Computed values

Calculations on B₅N₃PAs in Imm2, orthorhombic (+3% biaxial strain in the (100) plane) with GFN1-xTB (tight binding) yield a calculated Eg (direct) of 2.422 eV.
Calculations on Hf2WB2 in P4/mbm (on the lattice of Ta2WB2) with HSE yield a calculated bandgap energy of 0.0 eV.